Simulation summary

When B19 MoIr (uniaxial [001] strain of -2%) is calculated with PBEsol (remark: doubtful), the energy relative to the unstrained cell is 9.979 meV/atom. We ran r2SCAN+D3(BJ) on α-bismuth selenide (uniaxial [11-20] strain of +1.2%) and found that its energy relative to the unstrained cell is 0.833 meV/atom and its uniaxial stress, positive in tension is 0.767 GPa. When Al5PBi2Sb2 in R3m (+0.8% biaxial strain in the (0001) plane) is calculated with PBEsol, the energy relative to the unstrained cell is 1.244 meV/atom and the mean in-plane stress, positive in tension is 0.870 GPa. We ran LDA on orthorhombic Cd4HgS4Te in Imm2, No. 44 ((001) plane strained biaxially by -2%) and found that its energy relative to the unstrained cell is 3.334 meV/atom and its mean in-plane stress, positive in tension is -1.020 GPa.